First-principles data

IrO6RhSr (P-31c); r2SCAN; magnetization M: 0.00 μB per atom
GeLiMnPt (F-43m); r2SCAN; ΔHf: -0.58 eV atom⁻¹
half-Heusler LuPdSb (F-43m); r2SCAN; energy change ΔE on giving off solid Lu: 2.65 eV atom⁻¹
Ba3BiBr3O3 (Pnma); r2SCAN+rVV10; ΔHf: -2.49 eV atom⁻¹
Li7Sn (Fm-3m); r2SCAN (remark: the magnetic order is undecided); max. atomic moment: 0.09 μ_B; magnetisation μ0M: 0.00 T; magnitude of the spin polarization at the Fermi level: 0.0 %
Ba2IP (R-3m); r2SCAN+rVV10; density ρ: 4.50 g/cm³; energy relative to competing phases: -84 meV per atom; E_coh: 4.07 eV atom⁻¹; vs lab value: density 4.48 g/cm³ (anti-α-NaFeO2 type)
FeHO5Sc2 (P-3m1); r2SCAN+rVV10; ΔHf: -2.78 eV atom⁻¹
BaCl6Pb2 (P31c); r2SCAN+rVV10; magnetization M: 0.00 μB per atom
CaMgO2 (calcium magnesium oxide) (R-3m); r2SCAN; magnetization M: 0.00 μB per atom
BiCdHSr (P3m1); r2SCAN; magnetization M: 0.00 μB per atom
Cl3Cs2I2V (Cmmm); r2SCAN+U+rVV10; calculated band gap: 1.32 eV
CoNbO6Ra2 (I4/mmm); r2SCAN+U; atomic volume: 14.0 A^3/atom